DFT results

When GaPtLaN [P4/nmm] is calculated with TPSS, the average DOS within approximately ±0.4 eV of the Fermi level is 0.339 states/eV per atom.
We ran r2SCAN+D3(BJ)-ATM on a neutral Ga-on-S antisite (5-fold site) in Ag3GaBi3S8 [R-3m] (30-atom cell) and found that its average DOS within approximately ±0.4 eV of the Fermi level is 0.154 states/eV per atom.